compound, space group, theory, result, observed
B8 MgTe, -, SCAN, density 4.83 g/cc, "MgTe (wurtzite, P63mc): density = 3.85 g/cm³"
YAl4N5, R3m, HSE06, computed Eg (direct) 3.94 eV; bandgap calculated with spin–orbit coupling (SOC) 3.48 eV, -